| Crystal | System | Theory | Remark | Result |
|---|---|---|---|---|
| amorphous In-Zn oxide (In:Zn = 1:2) | Zn atom (bonded to 4 O; 3.34 Å from the defect) at an O vacancy holding one H (charge +1; as H on metal; the missing O was bonded to 1 In and 2 Zn; nearest metals Zn at 1.9 Å, In at 2.0 Å, Zn at 2.0 Å, In at 3.2 Å and Zn at 3.3 Å) | r2SCAN | such values missed their lab check; a learned potential made the glass | C_Q (e²qQ/h) of ⁶⁷Zn 25.7 MHz; quadrupolar asymmetry parameter η_Q 0.64 |
| an O vacancy in amorphous In-Ga-Zn oxide (In:Ga:Zn = 10:1:1) | Fermi level at the conduction band minimum, against ½O2 | HISS | a learned potential made the glass; not checked against measurements | standard deviation over samples of the formation energy at the most stable site, charge +2 0.24 eV; standard deviation over samples of the formation energy at the most stable site, charge 0 0.33 eV |
| a free-standing (111) film of 2 cation layers cut from monoclinic (P21/c) Hf0.5Zr0.5O2 | Hf and Zr in alternate planes, bare | r2SCAN+rVV10 | not checked against measurements | tensile (+) or compressive (−) surface stress along the cell's 7.29 Å axis 4.51 N/m; surface stress perpendicular to the 7.29 Å cell edge (tensile positive) 2.68 N/m; shear surface stress abs(f_12) (axis 1 along the 7.29 Å lattice vector) 1.19 N/m |
| substitutional N at the O site in amorphous InGaZnO₄ quenched at 3 K/ps | at an O site with original In–O bond lengths of 2.06, 2.09 and 2.10 Å | HSE06 | a learned potential made the glass; not checked against measurements, and a related check on crystals missed; one site in one model | (+/-) defect level above the top of the valence band 1.84 eV |
| H-terminated Si(100)-(2×1), one H per dimer atom | etch step (*Si)2Si(OH)2 + H2O(g) → (*Si)Si(OH)3 + *SiH (H2O breaking the Si-Si back bond; once the site has reacted with 1 H2O), cell area 1.18 nm² | transition-state theory on RPBE//r2SCAN+rVV10 | r2SCAN+rVV10 missed its lab check on barriers | log10 of the reaction rate per free site (s⁻¹) from the gas at 1 Torr and 25 °C -21.6; log10 of the reaction rate per free site (s⁻¹) from the gas at 1 Torr and 250 °C -11.7; log10 of the reaction rate per free site (s⁻¹) from the gas at 1 Torr and 600 °C -6.3; log10 of the kinetic constant in s⁻¹ for the adsorbed molecule passing over the barrier at 25 °C -13.4 |
| gas-phase dissociative ionization e⁻ + SiH2=NH → SiHNH⁺ (rearranged) + H + 2 e⁻ | parent molecule: silanimine | CCSD(T)//ωB97X-D3(BJ) | not checked against measurements | reaction threshold energy from thermochemistry at 0 K 9.47 eV |
| reaction 7/2 NiSi(s) + SiH3N(CH3)2(g) → 7/4 Ni2Si(s) + 1/4 Si3N4(s) + 2 SiC(s) + 9/2 H2(g) | - | RPBE//rev-vdW-DF2 | not checked against measurements | E_elec(products) − E_elec(reactants) -0.45 eV; reaction free energy at 200 °C with each gas at 1 bar -2.72 eV; reaction free energy at 300 °C with each gas at 1 bar -3.05 eV; reaction free energy at 400 °C with each gas at 1 bar -3.38 eV |
| Si-O bond-breaking step in the hydrolysis of Zr silicate by liquid water (cluster model Si(OH)₃-OZr(OH)₃) | 3 additional explicit water molecules, pure water, associative pathway, not the lowest one found | ωB97M-V/SMD//B3LYP-D4 | this method missed its lab check; the metal has fewer neighbors than in many solids, so may react far more easily than its film; the metal may hold too few waters; forms with a further bridge, which can be much lower, were left out | activation free energy at 25 °C (largest rise from the reactants or any earlier minimum) 79.1 kJ/mol |